Computed values

We ran HSE06 on r2SCAN geometries on an O atom (neighbours Ga at 1.79 Å (which has 4 O), Zn at 1.93 Å (4 O), Zn at 1.99 Å (4 O); 2.6 Å from the defect) at interstitial H (charge -1; as H on metal; nearest metals Ga at 1.6 Å, Ga at 2.0 Å, In at 2.6 Å, Zn at 3.5 Å and Zn at 3.5 Å) in amorphous InGaZnO4 (cooled at 270 K/ps) (remark: such values missed their lab check; a learned potential made the glass; usually not the lowest form at this charge) and found that its ¹⁷O QCC (C_Q) is 4.98 MHz and its electric field gradient asymmetry parameter is 0.72.